We ran RPBE-D3//r2SCAN+rVV10 on tricarbonyl(2,3-dimethylbutadiene)ruthenium adsorbed on Si(100)-(2×1), with one H on each dimer atom (adsorbed as the whole molecule, 0.85 per square nanometre) (remark: not checked against measurements) and found that its adsorption energy (negative if bound) is -0.50 eV.
We ran r2SCAN+rVV10 on the reaction Si-N + HCl → Si-Cl + H-N of one molecule with one Si-N bond in amorphous SiOCN containing 11 atomic percent hydrogen (modeled as Si40O40N18C10H14) (at one 1.72 Å bond picked for a low transition state, with the attacked Si bonded to 1 O and 3 N, and the leaving N to 1 H and 2 Si at angles of 116° and 116° to the bond, in the product) (remark: the glass is a bond-switching model; the attacked bond doesn't fully break) and found that its attacked-Si Bader charge is 3.10 e, its Bader charge of the leaving nitrogen is -1.73 e, its Bader charge on the Cl atom of the molecule is -0.76 e and its transferred-H Bader charge is 0.49 e.
When a surface O atom (bonded to 2 La, and to Hf of the adsorbate; 0.3 Å below the adsorbate-free surface's top heavy atom) beside the adsorbed product of the step O-H* + Hf(NMe2)4 → O-Hf(NMe2)3* + HNMe2 on hydroxylated h-La2O3(0001) with 10.0 OH nm⁻² (at a coverage of 0.83/nm²) is calculated with HSE06 ΔSCF on r2SCAN+rVV10 geometries (remark: its lab check passed, but had no case like this; one of several forms of this termination; the surface is metastable, as it has a lower form; the product may have lower forms; a little less sure, as it converged slowly), the O 1s BE (vs. E_vac of the adsorbate-free surface, one-point calibration to experiment) is 532.26 eV.
We ran DFT (r2SCAN) on the N_O defect in a-In-Ga-O (In/Ga = 2/1) (original local environment of the O site: 2 Ga at 1.85 and 2.23 Å, 2 In at 2.17 and 2.18 Å) (remark: a learned potential made the glass; not checked against measurements, and a related check on crystals missed; one site in one model) and found that its (-/+) level relative to the valence band maximum is 0.88 eV.
We ran r2SCAN + T-matrix and Boltzmann transport on substitutional N (NC) in cubic diamond (C) (charge state +1, free-carrier scattering neglected, defect concentration 1 × 10²⁰ cm⁻³) (remark: this method missed its lab check on dopants that give free carriers) and found that its mean phonon relaxation rate due to defect scattering at 4 THz is 0.0072 ns⁻¹, its mean phonon relaxation rate due to defect scattering at 6 THz is 0.038 ns⁻¹, its mean phonon relaxation rate due to defect scattering at 8 THz is 0.13 ns⁻¹, its mean phonon relaxation rate due to defect scattering at 12 THz is 0.75 ns⁻¹, its mean phonon relaxation rate due to defect scattering at 16 THz is 3.6 ns⁻¹ and its mean phonon relaxation rate due to defect scattering at 24 THz is 21 ns⁻¹.
We ran r2SCAN+rVV10 on wurtzite AlN with Be on 12.5% of the cation sites and Zr on 12.5% of the cation sites (stress-free, one quasi-random Al36Be6Zr6N48 cell) and found that its effective coordination number of N is 3.9 and its average bond length of N is 1.899 Å.
When Ru(CH3)(CO)2* → Ru(CO)2* + CH3* on Ru(0001) is calculated with harmonic transition-state theory on optB88-vdW//rev-vdW-DF2 (remark: the same calculation in rev-vdW-DF2 missed its lab check on barriers; no saddle, as the path falls straight to the products), the log10(kf/s⁻¹) at 200 °C is 7.6, the log10(kf/s⁻¹) at 300 °C is 8.6, the log10(kf/s⁻¹) at 400 °C is 9.2 and the lg(k_rev/s⁻¹) at 300 °C, site-normalised, unit coverages is 6.6.
When a H–P defect pair (H_{i}–P_{N}) in wurtzite GaN (charge -1, atom: Ga with 1 H at 1.63 Å, 3 N at 1.99 to 2.00 Å and 1 P at 2.25 Å, 1.6 Å from the defect) is calculated with PBEsol ΔSCF on r2SCAN geometries (remark: such values missed their lab check, which had only other elements), the Ga 2p XPS chemical shift relative to the defect-free host is -1.04 eV.
When an O atom (bonded to 2 In and 1 Ga; 3.17 Å from the defect) at an O vacancy holding one H (charge -1; as H on metal; the missing O was bonded to 1 In, 1 Ga and 1 Zn; nearest metals Zn at 1.6 Å, Ga at 2.1 Å, In at 2.7 Å, In at 3.6 Å and In at 3.7 Å) in low-density a-InGaZnO4 (ρ = 5.24 g/cm³) is calculated with HSE06 on r2SCAN geometries (remark: such values missed their lab check; a learned potential made the glass; metals trap two of the electrons, and in HSE06 such forms are almost never as stable as charge +1; includes a lasting rearrangement of the glass), the ¹⁷O QCC (C_Q) is 4.96 MHz.
When a C-on-N substitution (CN) in alpha-Si3N4 (P31c, trigonal) (lattice site of multiplicity 2 and Wyckoff letter a, bonded to 3 Si, bond lengths averaging 1.73 Å) is calculated with hybrid DFT (HSE06) (remark: not checked against measurements), the highest stable charge state is 1 e and the lowest charge state that is stable is -1 e.
We ran binary-encounter-Bethe (BEB) theory on Hartree-Fock orbitals with an ωB97M-V threshold on gaseous Ta(NtBu)(NEt2)2 (name: (tert-butylimido)bis(diethylamido)tantalum) (remark: not checked against measurements; Hartree-Fock's electronic state may differ from DFT's) and found that its ionization rate constant Kiz for Maxwellian electrons at Te = 2 eV is 1.7e-15 m³/s, its ionization rate constant Kiz for Maxwellian electrons at Te = 3 eV is 1e-14 m³/s, its ionization rate constant Kiz for Maxwellian electrons at Te = 5 eV is 5.8e-14 m³/s and its ionization rate constant Kiz for Maxwellian electrons at Te = 10 eV is 2.9e-13 m³/s.
We ran RPBE//rev-vdW-DF2 on the reaction CCHCH(O)CH2CC* + O* → CCCH2CH(O)CC* + OH* on W(110) (remark: not checked against measurements) and found that its reaction energy with each species adsorbed separately is 1.15 eV.
We ran hybrid DFT (HSE06) on Se on O's site in cubic Y2O3 (Ia-3) (remark: this charge state isn't settled) and found that its r_min(Se–Y), charge state q = 0 is 2.55 Å, its off-centre displacement of the Se atom at charge 0 is 0.51 Å, its r_min(Se–Y), charge state q = -1 is 2.55 Å and its off-centre displacement of the Se atom at charge -1 is 0.50 Å.
We ran transition-state theory on r2SCAN+rVV10 on the reaction SnCl4(g) + H* → SnCl3* + HCl(g) (exchange with a surface group; the two bonds swap partners) at a surface Ge atom on H/Ge(110) (surface supercell of 1.36 nm²) (remark: not checked against measurements) and found that its lg(r/s⁻¹) per free surface site, gas → TS, 1 Torr, 300 °C is -8.2, its lg(r/s⁻¹) per free surface site, gas → TS, 1 Torr, 400 °C is -6.6, its lg(r/s⁻¹) per free surface site, gas → TS, 1 Torr, 500 °C is -5.5, its log10 k_ads→TS (k in s⁻¹) at 300 °C is 0.6, its log10 k_ads→TS (k in s⁻¹) at 400 °C is 2.4 and its log10 k_ads→TS (k in s⁻¹) at 500 °C is 3.8.
We ran r2SCAN+rVV10//rev-vdW-DF2 on CH3Cl adsorbed on Si-terminated IrSi(011) (axes b < a < c) (remark: the same calculation in rev-vdW-DF2 missed its lab check) and found that its adsorption energy E_ads (negative = bound) is -0.60 eV and its ΔE_form with CH4, HCl and H2 gases as the energy reference is 0.34 eV.
We ran transition-state theory on RPBE//r2SCAN+rVV10 on the etch step HF(g) → F (on 1 Al) + H (on 1 Al and 2 Ru) (HF breaking its H-F bond) on clean RuAl(110) (cell area 1.00 nm²) (remark: not checked against measurements; its electronic state is in doubt; r2SCAN+rVV10's magnetism here may be an artefact) and found that its log10 of the pseudo-first-order rate constant in s⁻¹ per free site, from the gas at 1 Torr and 250 °C is 1.3 and its log10 of the pseudo-first-order rate constant in s⁻¹ per free site, from the gas at 1 Torr and 600 °C is 2.2.
When substitutional Mo (MoIr) in Ir (Fm-3m, cubic) is calculated with PBEsol + defect scattering theory (remark: spin-orbit coupling would change it), the Δρ0/c in the dilute limit is 1.74 μΩ cm per at.%.
When Mo diffusion by exchange with a vacancy in Zr (P63/mmc, hexagonal) (substitutional on the Zr site, paired with V_Zr) is calculated with DFT (r2SCAN), the Mo magnetic moment in the lowest-energy configuration is 0.0 Bohr magnetons, the ΔV_rel (ground state) is -20.9 Å³ and the d_min(Mo-Zr) in the lowest-energy configuration is 2.88 Å.
We ran DD-PBE0 on HSE06 geometries on the Si vacancy (VSi) in zircon-type HfSiO4 (charge 0, spin 1, about C1 symmetry, nucleus: Hf with 8 O at 2.01 to 2.39 Å, 3.32 Å from the atom with the most spin) (remark: a lower, rearranged state exists; the state is in doubt; the isotropic part lacks core polarization) and found that its Hf-177 isotropic HFCC is 5.31 MHz and its axial part (A∥ − A_iso)/2 of the ¹⁷⁷Hf hyperfine tensor is 1.44 MHz.
We ran transition-state theory on HSE06-D3(BJ)//r2SCAN+rVV10 on the reaction O-H* + AlMe2(OiPr) → O-AlMe(OiPr)* + CH4 (AlMe2(OiPr) = isopropoxodimethylaluminium) at a full inhibitor layer of (dimethylamino)trimethylsilane (bound by SiMe3(NMe2) + H* → SiC3H9* + C2H7N; 2.7 per nm²) on amorphous Al2O3 surface with an OH density of 7.2 nm⁻² (10 Pa gas pressure, 1.11 nm² cell) (remark: not checked against measurements; one patch of a glass that a learned potential made; the slab has a lower form; with estimated vibrations) and found that its log10(net TOF / s⁻¹) at 150 °C, without competing reactions is -6.8, its log10(net TOF / s⁻¹) at 250 °C, without competing reactions is -6.7 and its log10(net TOF / s⁻¹) at 350 °C, without competing reactions is -6.5.
When gaseous MoCl2(NCMe) (name: (acetonitrile)dichloromolybdenum) is calculated with PBE0-D3(BJ)//ωB97X-D3(BJ) (remark: not checked against measurements), the vertical ionization potential is 8.46 eV, the first adiabatic ionization energy (cation relaxes to a rearranged structure) is 7.49 eV and the vertical electron affinity is 1.25 eV.
When a Ga atom (neighbours O at 1.93, 1.94, 1.97, 1.97 and 1.98 Å; nearest metal Ga at 2.84 Å; 2.22 Å from the defect) at interstitial H (charge 0; as unbonded H; nearest metals Ga at 2.2 Å, Ga at 2.9 Å, Ga at 3.0 Å, Ga at 3.1 Å and Ga at 3.1 Å) in amorphous In-Ga oxide (In:Ga = 1:5) is calculated with HSE06 on r2SCAN geometries (remark: a learned potential made the glass; this form is never the stable one in HSE06), the s contribution to the local spin moment in the PAW sphere is -0.005 electrons, the p-orbital spin population in the atom's PAW sphere is 0.003 electrons and the on-site d spin population (PAW sphere) is 0.012 electrons.
When the gas-phase reaction CH3C(CH2)NCCH2 → CH2CCH2 + CH2CNH is calculated with PBE0-D3(BJ) (remark: not checked against measurements), the molar reaction enthalpy at 298 K is 147.5 kJ/mol and the ΔrS at 298 K, 1 bar is 158 J/(mol K).
We ran DD-PBE0 on the N_O defect in a-In-Zn-O (In/Zn = 2/1) (O site originally coordinated by four In atoms at 2.07, 2.15, 2.23 and 2.52 Å) (remark: a learned potential made the glass; not checked against measurements, and a related check on crystals missed; one site in one model) and found that its V_O filling energy per ½N2 (charge 0 vacant, -1 occupied, εF at the CBM, negative if energy is released) is 1.23 eV and its V_O filling energy per ½N2 (charge +2 vacant, -1 occupied, εF at the CBM, negative if energy is released) is 0.38 eV.
When Al–Sc co-doped polar o-phase Hf0.5Zr0.5O2 (Pca2_1) with Al on 6.25% and Sc on 6.25% of cation sites, compensated by vacancies on 3.12% of O sites (unstressed, disorder represented by a single Hf14Zr14Al2Sc2O62 quasirandom cell) is calculated with hybrid DFT (HSE06) (remark: not checked against measurements; a more distorted form of the stress-free polar phase is lower), the theoretical band gap Eg (counting any defect levels) is 5.30 eV.
We ran ωB97M-V/SMD//B3LYP-D4 with no outer waters on the aqueous [NbO(C3H2O4)(OH)(H2O)2] complex (distorted octahedral, singlet, ligand bound by 2 carboxyl O; ligand, in any protonation state: malonate) and found that its E_HOMO is -10.313 eV, its lowest virtual orbital energy εL (possibly a diffuse state) is 0.256 eV, its ΔG_solv (implicit solvent) is -202.0 kJ/mol and its total dipole moment is 14.88 D.
We ran r2SCAN+rVV10 on rescaled rev-vdW-DF2 geometries on Ni in place of one Si atom in the top plane of the Ni/Si-terminated NiSi(111) surface (lattice parameters b < a < c, Ni moves off the lattice site on relaxation) (remark: the same calculation in rev-vdW-DF2 missed its lab check on pure metals; a host atom moved far off its site) and found that its substitutional formation energy referenced to ferromagnetic solid Ni and to solid Si is 0.91 eV and its impurity segregation energy, E(this site) − E(same site type 4.9 Å deep) is -0.68 eV.
When H migration toward the interior of Al3Sc at its Al/Sc-terminated (111) facet (from the most stable adsorbed state of H to its most stable absorbed state at depth ≤ 2.15 Å, at 1.1 atoms/nm²) is calculated with r2SCAN+rVV10 on rescaled rev-vdW-DF2 geometries (remark: not checked against measurements), the energy barrier for the entire pathway, neglecting zero-point vibrational energy is 0.74 eV.
When a Ga atom (bonded to 4 O at 1.81 to 1.91 Å) in amorphous multicomponent oxide with In, Ga and Zn cations in a mole ratio of 1:3:2 (quenched sample no. 1, free of defects) is calculated with LAK on r2SCAN geometries (remark: such values missed their lab check; a learned potential made the glass), the ⁷¹Ga NMR quadrupolar coupling parameter C_Q is -21.8 MHz.
When an interstitial C atom (C_{i}) in rutile MgF2 (P42/mnm, tetragonal) is calculated with DFT (r2SCAN), the r_min(C–F), charge state q = +4 is 1.32 Å.
We ran ωB97M-V/SMD//B3LYP-D4 on NH3 + Ga(OH)2(OGa(OH)2(H2O))(H2O) = Ga(OH)2(NH2)(H2O) + Ga(OH)3(H2O) (aqueous, left to right) (1 M undissociated species in pure water, implicit solvent only) (remark: checked against only a few measurements) and found that its change in Gibbs energy on reaction at 25 °C is -2.6 kJ/mol and its ΔE_elec of reaction is 7.1 kJ/mol.
When a C-on-Pb substitution (CPb) in tetragonal perovskite TiPbO3 is calculated with DFT (r2SCAN), the net atomic charge of C from Bader analysis, defect charge state +2 is 2.33 e, the net atomic charge of C from Bader analysis, defect charge state 0 is 1.15 e and the net atomic charge of C from Bader analysis, defect charge state -2 is 0.27 e.